DFT results

| formula | symmetry | system | functional | a-axis κ_ph within one 100 nm crystallite [W m-1 K-1] | κ_L along b in a single 100 nm grain [W m-1 K-1] | lattice thermal conductivity along the c axis within a single 100 nm grain [W m-1 K-1] |
|---|---|---|---|---|---|---|
| monoclinic LaBiS₃ | P2₁/m, no. 11 | calculated at 600 K | r2SCAN+rVV10 | 0.69 | 1.3 | 0.91 |
| monoclinic Sr₂FeF₆ | P2₁/c, no. 14 | calculated at 300 K | r2SCAN+U | 1.2 | 1.6 | 1.4 |
| orthorhombic Na₂LiGaAs₂ | Cmce, no. 64 | calculated at 300 K | r2SCAN | 2.3 | 1.2 | 2.2 |
| monoclinic KLaSiSe₄ | P2₁, no. 4 | calculated at 600 K | r2SCAN+rVV10 | 0.45 | 0.43 | 0.28 |
| YPSe3S | P-1 | at 300 K | r2SCAN+rVV10 | 2.0 | 1.5 | 0.52 |
| triclinic Cu₃Nb₂O₈ | P-1, no. 2 | calculated at 600 K | r2SCAN | 2.0 | 1.5 | 2.0 |
| tetragonal CoGaTeO₆ | P4₂nm, no. 102 | calculated at 300 K | r2SCAN+U | 14 | 14 | 15 |
| tetragonal AgCd₂AlO₄ | I-42m, no. 121 | calculated at 300 K | r2SCAN | 1.1 | 1.1 | 0.94 |
| Mo2TeSe3 | P-6m2 | at 600 K | r2SCAN+rVV10 | 12 | 12 | 0.30 |
| trigonal BaCd₂P₂ | P-3m1, no. 164 | calculated at 300 K | r2SCAN+rVV10 | 3.7 | 3.7 | 2.9 |
| monoclinic Ba₂Cu₂US₅ | C2/m, no. 12 | calculated at 300 K | r2SCAN | 1.2 | 2.3 | 1.3 |
| rhombohedral LaMo₃(BO₃)₄ | R32, no. 155 | calculated at 300 K | r2SCAN+U | 2.3 | 2.3 | 2.7 |